Computed values

Task: estimate the DFT-PBEsol result for randomly placed Ag atoms on Ir sites in Ir (space group Fm-3m) (5.8 per 100 lattice sites).
Answer: minimum Ag–Ag nearest-neighbor distance 2.67 angstrom, d_min(Ag–Ir) 2.70 angstrom and minimum Ir–Ir nearest-neighbor distance 2.63 angstrom